Mg3ZnO4 (P3m1) (uniaxial [0001] strain of -2%) was studied in BLYP, where its calculated energy gap equals 2.34 eV.
Within HSE, TaNbPt (Fmmm) is found to have a calculated energy gap of 0.00 eV.
Within rMS-RPBEl, HgIn4P4Se (R3m) is found to have a calculated energy gap of 0.50 eV.
Within r²SCAN, Ca3BAsO3 (P63/mmc) is found to have a calculated energy gap of 2.85 eV.
Within HSE, BaRa3F8 (Pm-3m) is found to have a calculated energy gap of 7.99 eV.
LuAgSn (P63mc) was studied in r²SCAN, where its calculated energy gap equals 0.00 eV.
SrBi2Ga2O7 (R32) was studied in r²SCAN, where its calculated energy gap equals 3.70 eV.
Within LDA, wurtzite MgTe (P63mc) (+3% biaxial strain in the (0001) plane, other dimensions held) is found to have a calculated energy gap of 2.10 eV. In the lab, unstrained MgTe (β, wurtzite, P63mc) shows a band gap of 3.49 eV (direct).
Within GW (G0W0@r²SCAN), Cd5ZnSe6 (P3m1) is found to have a calculated energy gap of 1.51 eV.
Within DSH, Li2SnO3 (Cmmm) (uniaxial [100] strain of +1.2%) is found to have a calculated energy gap of 5.82 eV.
Within vdW-DF-cx, LaPtSi (I41md) is found to have a calculated energy gap of 0.00 eV. Experiment gives it a band gap of 0 eV (tI12, a metal, no gap).
Mo2CoB2 (Immm) was studied in HISS, where its calculated energy gap equals 0.00 eV.